When a (11-20) slab of trigonal CoNi3Cu2 (#156) (3.7-Å-thick slab) is calculated with HSE06, the magnetic moment per atom is 0.8 Bohr magnetons per atom.
When a (110) slab of tetragonal Hf2VZn (#123) (16.2-Å-thick slab) is calculated with r2SCAN, the magnetic moment per atom is 0.6 Bohr magnetons per atom.
When a (100) slab of tetragonal SrLaNiO4 (#107) (7.6-Å-thick slab) is calculated with HSE12, the magnetic moment per atom is 0.1 Bohr magnetons per atom.
When a (001) slab of orthorhombic FeNi2 (#63) (5.2-Å-thick slab) is calculated with HISS (remark: doubtful: the cells may be in different spin or electronic states, so their differences needn't come from the stated change), the magnetic moment per atom is 1.7 Bohr magnetons per atom.
We ran rSCAN on Ca2IrRhO6 (C2/m) and found that its magnetic moment per atom is 0.0 Bohr magnetons per atom.
When a (101) slab of tetragonal Ta3Mo2Fe (#123) (9.0-Å-thick slab) is calculated with PBEsol, the magnetic moment per atom is 0.0 Bohr magnetons per atom.
When a (110) slab of tetragonal Co4Zn (#87) (11.8-Å-thick slab) is calculated with HSE06 (remark: doubtful: the cells may be in different spin or electronic states, so their differences needn't come from the stated change), the magnetic moment per atom is 1.5 Bohr magnetons per atom.
We ran SOGGA on a (001) slab of monoclinic Rh4Co (#12) (16.8-Å-thick slab) and found that its magnetic moment per atom is 0.5 Bohr magnetons per atom.
When a (100) film of Fe3Ir (~8 Å thick ({0001} of the parent hexagonal lattice)) is calculated with LDA (remark: doubtful), the magnetic moment per atom is 0.4 Bohr magnetons per atom.
We ran HSE06 on a (110) film of Hf3SiN (about 10 Å thick (on the ordered crystal's own axes), with Ti for the outermost Hf) and found that its magnetic moment per atom is 0.1 Bohr magnetons per atom.
When Ta5Fe (C2/m) is calculated with r2SCAN, the magnetic moment per atom is 0.1 Bohr magnetons per atom.
When a (11-20) slab of rhombohedral Ru2Ni3Cu2 (#166) (3.9-Å-thick slab) is calculated with r2SCAN, the magnetic moment per atom is 0.5 Bohr magnetons per atom.